## interstitial F in amorphous In-Ga oxide (In:Ga = 2:1), at a site where it rests at charge -1 as a fluoride ion, with F bonded to Ga at 1.98 Å, In at 2.21 Å, In at 2.35 Å, Fermi level at the conduction band minimum, against ½F2
r2SCAN results
remark: a learned potential made the glass; not checked against measurements; one site in one model
E_f (q = -1): -3.24 eV

## vacant lattice site on the (10-11) surface of Ru in the hcp structure, unreconstructed, termination with the lowest surface energy
PBEsol results
remark: not checked against measurements
formation energy relative to the bulk: 1.34 eV

## CHCHC(CHC)CHC/Co(0001)
optB88-vdW//rev-vdW-DF2 results
remark: the same calculation in rev-vdW-DF2 missed its lab check
formation energy w.r.t. CH4(g) + H2(g): 7.95 eV

## interstitial molecular O2 in amorphous gallium zinc oxide (Ga:Zn = 1:5), EF at CBM, vs. O2(g), site bordering a void, molecular O2 with S = 1 for q = 0, one O without metal bonds, the other with O–Zn bond length 2.46 Å
HSE06 (relaxed in HSE06) results
remark: a learned potential made the glass; not checked against measurements, and a related check on crystals missed; without dispersion; one site in one model
E_f (q = 0): 0.72 eV

## CCC surface species on an MoSi2(112) slab (tetragonal, Si-terminated)
RPBE//rev-vdW-DF2 results
remark: the same calculation in rev-vdW-DF2 missed its lab check; the surface itself rearranges
formation energy w.r.t. CH4(g) + H2(g): 6.04 eV

## CH2OH adsorbed on Rh(111) precovered with 6.0 Cl per nm², 1.01 nm² cell
r²SCAN+rVV10//rev-vdW-DF2 results
remark: the same calculation in rev-vdW-DF2 missed its lab check on clean surfaces; the slab's lower magnetic state isn't used
formation energy (gas-phase references: CH4, H2O, H2): 0.92 eV
weakening of adsorption relative to the clean surface (positive if weaker): 0.05 eV

## CH3O on Mo(110) at an initial Cp coverage of 2.3 nm⁻², cell cross-section 1.75 nm^2
RPBE//rev-vdW-DF2 results
remark: the same calculation in rev-vdW-DF2 missed its lab check on clean surfaces
formation energy (gas-phase references: CH4, H2O, H2): 0.68 eV

## fluorine interstitial defect in a-In-Ga-O, In/Ga = 1/1, fluoride site at q = -1, F–Ga bond lengths 1.99 and 2.07 Å, Fermi level at the CBM, referenced to ½F2
HSE06 (relaxed in HSE06) results
remark: a learned potential made the glass; not checked against measurements; one site in one model
E_f (q = -1): -3.20 eV

## interstitial Cl in amorphous InGaZnO4 of low density (5.24 g/cm³), at a site where it rests at charge -1 as a chloride ion, with Cl bonded to Zn at 2.40 Å, In at 2.66 Å, Fermi level at the conduction band minimum, against ½Cl2
HSE06 (relaxed in HSE06) results
remark: a learned potential made the glass; not checked against measurements; one site in one model
E_f (q = -1): -1.40 eV

## Al(CH2CHCH2)(N(CH3)2) adsorbed on Al/Ni-terminated NiAl(110)
rev-vdW-DF2 results
remark: this method missed its lab check
E_f (vs. Al(s), CH4(g), NH3(g), H2(g)): 2.97 eV

## SiHOCH3(ads) on TaSi2(10-12) with Si termination
rev-vdW-DF2 results
remark: this method missed its lab check; the surface itself rearranges
ΔEf [CH4(g)/H2O(g)/SiH4(g)/H2(g) reference]: -0.59 eV

## Ti(CH3)(ads) on TiSi2(021) (C49 structure, Si termination, a < c < b)
RPBE//rev-vdW-DF2 results
remark: the same calculation in rev-vdW-DF2 missed its lab check
E_form (ref. Ti(s), CH4(g), H2(g)): -0.03 eV

## nitrogen-on-oxygen substitutional defect in amorphous indium-gallium-zinc oxide (In:Ga:Zn molar ratio of 5:1:3), fourfold O site in the pristine host with Zn at 2.10 Å and In at 2.10, 2.12 and 2.33 Å, EF = EC, ½N2 and ½O2 as references
r2SCAN results
remark: a learned potential made the glass; not checked against measurements, and a related check on crystals missed; one site in one model
E_f (q = +1): 5.90 eV
E_f (q = -1): 4.33 eV

## Ru(CH3CH(CH2)CH3)F4* on Al-terminated RuAl(100)
RPBE//rev-vdW-DF2 results
remark: the same calculation in rev-vdW-DF2 missed its lab check
E_f (vs. Ru(s), CH4(g), HF(g), H2(g)): -0.48 eV

## F_O in amorphous In-Zn oxide (In:Zn = 1:2), relative to half a molecule each of F2 and O2, electron chemical potential at the CBM, O site with original nearest neighbours Zn at 2.02, 2.04 Å and In at 2.09, 2.16 Å
HISS results
remark: a learned potential made the glass; not checked against measurements; one site in one model
E_f (q = +1): -1.16 eV

## H2O/2OH defect from one additional water molecule in amorphous In-Ga-Zn-O (cation composition 1:1:2), at a site beside a void where it rests at charge 0 as two hydroxyls, with O bonded to Zn at 1.92 Å, Zn at 2.08 Å, In at 2.35 Å, and O bonded to Ga at 1.83 Å, Zn at 1.97 Å, Fermi level at the conduction band minimum, against water vapour
r2SCAN results
remark: a learned potential made the glass; not checked against measurements, and a related check on crystals missed; without dispersion; one site in one model
E_f (q = 0): -1.70 eV